First-principles data

[r2SCAN meta-GGA] orthorhombic Ba2 Mn1 Te3 (space group Pnma) (remark: without scattering by spins): κ_L along a at 300 K (BTE, r2SCAN) = 0.95 W m-1 K-1, r2SCAN lattice thermal conductivity κ_L in the b direction at 300 K from the phonon Boltzmann equation = 1.62 W m-1 K-1, c-axis lattice thermal conductivity at 300 K from the Boltzmann transport equation with r2SCAN = 0.88 W m-1 K-1, average LTC at 300 K excluding isotope scattering, from r2SCAN Boltzmann transport calculations = 1.16 W m-1 K-1, lattice contribution to the thermal conductivity at 300 K, maximized over direction (Boltzmann equation, r2SCAN functional) = 1.62 W m-1 K-1
[r2SCAN meta-GGA] orthorhombic ordered InAs0.25P0.75 (space group Amm2): κ_L along a at 300 K (BTE, r2SCAN) = 37.80 W m-1 K-1, r2SCAN lattice thermal conductivity κ_L in the b direction at 300 K from the phonon Boltzmann equation = 33.77 W m-1 K-1, c-axis lattice thermal conductivity at 300 K from the Boltzmann transport equation with r2SCAN = 35.83 W m-1 K-1, mean free path above which phonons carry half of the heat at 300 K (Boltzmann transport, r²SCAN) = 643.3 nm, average LTC at 300 K excluding isotope scattering, from r2SCAN Boltzmann transport calculations = 35.93 W m-1 K-1, 4-phonon to total scattering rate ratio for heat-carrying modes (phonon BTE, r2SCAN, 300 K) = 27.3 %
[r2SCAN meta-GGA] InGeO3 (space group P-31m): κ_L along a at 300 K (BTE, r2SCAN) = 22.57 W m-1 K-1, r2SCAN lattice thermal conductivity κ_L in the b direction at 300 K from the phonon Boltzmann equation = 22.57 W m-1 K-1, c-axis lattice thermal conductivity at 300 K from the Boltzmann transport equation with r2SCAN = 16.73 W m-1 K-1, mean free path above which phonons carry half of the heat at 300 K (Boltzmann transport, r²SCAN) = 218.3 nm, average LTC at 300 K excluding isotope scattering, from r2SCAN Boltzmann transport calculations = 20.82 W m-1 K-1, 4-phonon to total scattering rate ratio for heat-carrying modes (phonon BTE, r2SCAN, 300 K) = 5.3 %
[r2SCAN meta-GGA] SrTiSi2O7 (space group Cmcm): κ_L along a at 300 K (BTE, r2SCAN) = 5.32 W m-1 K-1, r2SCAN lattice thermal conductivity κ_L in the b direction at 300 K from the phonon Boltzmann equation = 2.15 W m-1 K-1, c-axis lattice thermal conductivity at 300 K from the Boltzmann transport equation with r2SCAN = 5.29 W m-1 K-1, mean free path above which phonons carry half of the heat at 300 K (Boltzmann transport, r²SCAN) = 5.4 nm, average LTC at 300 K excluding isotope scattering, from r2SCAN Boltzmann transport calculations = 4.27 W m-1 K-1, 4-phonon to total scattering rate ratio for heat-carrying modes (phonon BTE, r2SCAN, 300 K) = 17.8 %
[r2SCAN meta-GGA] hexagonal Al4SiC4: κ_L along a at 300 K (BTE, r2SCAN) = 32.34 W m-1 K-1, r2SCAN lattice thermal conductivity κ_L in the b direction at 300 K from the phonon Boltzmann equation = 32.34 W m-1 K-1, c-axis lattice thermal conductivity at 300 K from the Boltzmann transport equation with r2SCAN = 20.25 W m-1 K-1, mean free path above which phonons carry half of the heat at 300 K (Boltzmann transport, r²SCAN) = 46.5 nm, average LTC at 300 K excluding isotope scattering, from r2SCAN Boltzmann transport calculations = 28.55 W m-1 K-1, 4-phonon to total scattering rate ratio for heat-carrying modes (phonon BTE, r2SCAN, 300 K) = 3.2 %
[r2SCAN meta-GGA] monoclinic ordered Hg0.5Cd0.5O (space group C2/m): κ_L along a at 300 K (BTE, r2SCAN) = 8.13 W m-1 K-1, r2SCAN lattice thermal conductivity κ_L in the b direction at 300 K from the phonon Boltzmann equation = 8.64 W m-1 K-1, c-axis lattice thermal conductivity at 300 K from the Boltzmann transport equation with r2SCAN = 15.10 W m-1 K-1, mean free path above which phonons carry half of the heat at 300 K (Boltzmann transport, r²SCAN) = 53.6 nm, average LTC at 300 K excluding isotope scattering, from r2SCAN Boltzmann transport calculations = 11.05 W m-1 K-1, 4-phonon to total scattering rate ratio for heat-carrying modes (phonon BTE, r2SCAN, 300 K) = 7.7 %
[r2SCAN meta-GGA] monoclinic Cd1 P1 Sb1 Sn1 (space group Cc): κ_L along a at 300 K (BTE, r2SCAN) = 6.55 W m-1 K-1, r2SCAN lattice thermal conductivity κ_L in the b direction at 300 K from the phonon Boltzmann equation = 5.97 W m-1 K-1, c-axis lattice thermal conductivity at 300 K from the Boltzmann transport equation with r2SCAN = 6.32 W m-1 K-1, mean free path above which phonons carry half of the heat at 300 K (Boltzmann transport, r²SCAN) = 204.7 nm, average LTC at 300 K excluding isotope scattering, from r2SCAN Boltzmann transport calculations = 6.54 W m-1 K-1, 4-phonon to total scattering rate ratio for heat-carrying modes (phonon BTE, r2SCAN, 300 K) = 13.9 %
[r2SCAN meta-GGA] trigonal O6 Sn1 Ti2 (space group P-31m): κ_L along a at 300 K (BTE, r2SCAN) = 7.98 W m-1 K-1, r2SCAN lattice thermal conductivity κ_L in the b direction at 300 K from the phonon Boltzmann equation = 7.98 W m-1 K-1, c-axis lattice thermal conductivity at 300 K from the Boltzmann transport equation with r2SCAN = 7.73 W m-1 K-1, mean free path above which phonons carry half of the heat at 300 K (Boltzmann transport, r²SCAN) = 85.8 nm, average LTC at 300 K excluding isotope scattering, from r2SCAN Boltzmann transport calculations = 7.95 W m-1 K-1, 4-phonon to total scattering rate ratio for heat-carrying modes (phonon BTE, r2SCAN, 300 K) = 13.7 %